First-principles data

rVV10 run on PbSnO2 (lead tin oxide) in Pmm2, #25, point defect V_Pb⁰ (site 1 of 2), 24-atom cell finished: average outward movement of the atoms coordinating the defect site = 0.250 Å, maximum displacement of a host atom from its unrelaxed position = 0.342 Å